Calculated properties

At the GFN1-xTB (tight binding) level, hexagonal ordered W0.5Mo0.5S2 (P-6m2) (ε_biax = +4.5% in the (0001) plane) (remark: doubtful: it relaxed to a cell whose proportions differ from the given one's by over 8%) shows a strain energy per atom of 43.15 meV atom⁻¹ and an average in-plane stress (tensile positive) of 8.267 GPa.

According to PBEsol, rhombohedral ordered Si0.5Ge0.25Sn0.25 (R3m) (-3.6% biaxial strain in (0001), no Poisson relaxation) has an average nearest-neighbor distance ⟨dNN⟩ of 2.396 Å, a d_min(Sn–first shell) of 2.515 Å and a longest center-to-vertex distance in the Sn coordination polyhedron of 2.548 Å.

According to rSCAN, a two-dimensional crystal of ReSSe has a Fermi-level density of states of 0.534 states/eV per atom.

At the PET-MAD-S 1.6+D3(BJ) (machine-learned potential) level, triclinic ordered Hf0.5Zr0.5Cl4 (P-1) (ε_biax = -3.6% in the (100) plane) shows an average volume per atom of 26.4 Å³/atom.